First-principles data

Calculations on beta-KBiS<sub>2</sub> with r2SCAN+rVV10, averaged at 300 K yield an avg. m<sub>h</sub>* of 1.70 mₑ.